Calculated properties

Q: What does HSE06 give for Zr3CuZn2 (P4/mmm) (on the lattice of Ti3CuZn2)?
A: The theoretical bandgap energy is 0.00 eV.

Q: What does HSE03 give for MoSeTe (P3m1)?
A: The theoretical bandgap energy is 0.00 eV.